First-principles data

crystal  system  method  shortest Si-Ir contact [angstrom]  Bader-analysis charge state of the silicon solute (negative = electrons gained) [e]  dilation normal to the GB plane relative to the clean GB [angstrom]
Si at the Σ5 (310)[001] symmetric tilt grain boundary in fcc Ir  interstitial, 1.07 solute atoms per nm²  r2SCAN  2.34  1.74  0.09